DFT results

hydroxyl-terminated monoclinic HfO2(-111) with 2.3 terminal and 2.3 bridged OH per nm², gain peak (mostly the O-H stretch of hydrogen-bonded OH bonded to two Hf) in the infrared difference spectrum (after less before, reacting groups only, field normal to the surface, 20 cm-1 line width) of the step O-H* + SiH3(NSi2H6) → O-SiH3* + disilazane, computational cell 1.3 nm² in area by r²SCAN+rVV10 (remark: such values missed their lab check in r2SCAN+rVV10; the product may have lower forms) -> harmonic wavenumber 3231 cm-1
gallium(III) phosphide, rhodium atom occupying a gallium lattice site, total magnetic moment 0 μB for q = +2 and 1 μB for q = +1 by HSE06 (remark: such values missed their lab check) -> relaxation energy (charge +2, from the geometry of charge +1) 0.18 eV, Huang Rhys factor (charge +2, from the geometry of charge +1) 9.8, effective phonon energy (charge +2, along the +2/+1 configuration coordinate) 17 meV, relaxation energy (charge +1, from the geometry of charge +2) 0.21 eV, Huang Rhys factor (charge +1, from the geometry of charge +2) 10, effective phonon energy (charge +1, along the +2/+1 configuration coordinate) 18 meV
MoCp(CO)2(NO) adsorbed on Mo(321) precovered with 6.6 CO per nm², slab area 1.67 × 10⁻¹⁴ cm² per cell by RPBE//rev-vdW-DF2 (remark: the same calculation in rev-vdW-DF2 missed its lab check on clean surfaces; it may split as it lands) -> change in adsorption energy from the clean surface (positive if weaker) 1.77 eV
α-aluminum oxide in R-3c, hafnium atom occupying an aluminum lattice site paired with a magnesium atom occupying an aluminum lattice site, charge +1, spin 1/2, about C1 symmetry, nucleus: Al with 6 O at 1.85 to 1.96 Å, 1.94 Å from the atom with the most spin by HSE06 -> quadrupole coupling eQVzz/h of ²⁷Al 4.08 MHz, field-gradient asymmetry η 0.77, net spin on the atom (in its Voronoi cell) -0.004 electrons, net s spin on the atom (in its PAW sphere) -0.002 electrons, net p spin on the atom (in its PAW sphere) -0.003 electrons, net d spin on the atom (in its PAW sphere) -0.001 electrons
the gas-phase reaction TaCl4(NMe2) → TaHCl4 + MeN=CH2 by transition-state theory on r²SCAN-D4//PBE0-D3(BJ) (remark: not checked against measurements; the saddle lies below the separated products) -> log10 of the high-pressure rate constant in s⁻¹ (400 °C) -1.1
polar Pca2₁ Hf0.5Zr0.5O2 with cation-site fractions of 6.25% Ba and 12.5% Nb, unstressed, one Hf13Zr13Nb4Ba2O64 special quasi-random structure, single-domain, long axis labelled 1, positive 3 along the polarization relative to the fluorite parent phase by r²SCAN+rVV10 (remark: not checked against measurements) -> piezoelectric constant d33 -1.5 pm/V, piezoelectric constant d31 -5.2 pm/V, piezoelectric constant d32 -4.4 pm/V, piezoelectric constant d15 -4.3 pm/V, piezoelectric constant d24 7.6 pm/V, piezoelectric constant d33,f of a clamped film (along c) -4.53 pm/V
2×2 adatom structure of clean Si(111), reaction SbCl3(g) → SbCl2* + Cl* (dissociative adsorption; SbCl2 goes to the Si rest atom and Cl to the Si adatom) at an adatom and the nearest rest atom (bare Si and bare Si), slab model with a 1.54 nm² lateral cell by RPBE//r²SCAN+rVV10 (remark: r2SCAN+rVV10 missed its lab check on barriers) -> activation barrier (from the adsorbed state) 0.04 eV, transition-state energy (relative to the separated reactants) -0.02 eV, overall barrier (largest rise from any state to a later one) 0.04 eV
a-InGaZnO (In:Ga:Zn = 3:2:1), O atom (bonded to 2 In and 1 Ga; 3.16 Å from the defect) at an O vacancy holding one H (charge +1; as H on metal; the missing O was bonded to 3 In and 1 Ga; nearest metals In at 2.1 Å, In at 2.3 Å, In at 2.3 Å, Ga at 2.4 Å and Ga at 3.7 Å) by r2SCAN (remark: such values missed their lab check; a learned potential made the glass) -> quadrupole coupling C_Q of ¹⁷O 5.03 MHz, field-gradient asymmetry η 0.63
amorphous SiO2 surface with 4.1 OH groups per nm², band of the Si-O stretch of OH bonded to Hf and Si (one mode per cell) at the reacting site before the step O-H* + O-HfI3* → (O)2HfI2* + HI (earlier: HfI4 binds at O-H and loses I as HI), computational cell 1.5 nm² in area by PBEsol (remark: not checked against measurements; one small patch, and a learned potential made the glass; rough, from few k-points) -> infrared intensity (per cell, summed over both in-plane directions) 230 km/mol
solid Cr(C6H7N)(CO)3 (C6H7N has SMILES Nc1ccccc1), molecular crystal, space group P-1, 2 formula units per primitive cell by r²SCAN+rVV10//rev-vdW-DF2 (remark: the same calculation in rev-vdW-DF2 missed its lab check on differences between like compounds) -> static sublimation energy (no vibrations) 133.5 kJ/mol, sublimation enthalpy at 298 K 127.2 kJ/mol
monoclinic zirconium dioxide, calcium atom occupying a zirconium lattice site paired with an oxygen monovacancy, charge -1, spin 1/2, on the O site with 3 Zr at a mean 2.09 Å, about C1 symmetry, nucleus: Ca with 6 O at 2.19 to 2.36 Å, part of the defect, 4.06 Å from the atom with the most spin by r²SCAN on HSE06 geometries (remark: the isotropic part lacks core polarization) -> isotropic ⁴³Ca hyperfine coupling a -16.0 MHz, axial ⁴³Ca hyperfine coupling b (A∥ = a + 2b) -1.96 MHz
amorphous In-Ga oxide (In:Ga = 3:1), O atom (bonded to 2 In and 2 Ga; 2.47 Å from the defect) at an O vacancy holding two H (charge 0; as two H on metals; the missing O was bonded to 3 In and 1 Ga; nearest metals Ga at 2.1 Å, In at 2.2 Å, In at 2.2 Å, In at 2.3 Å and In at 3.6 Å) by HSE06 on r²SCAN geometries (remark: such values missed their lab check; a learned potential made the glass) -> quadrupole coupling C_Q of ¹⁷O -3.39 MHz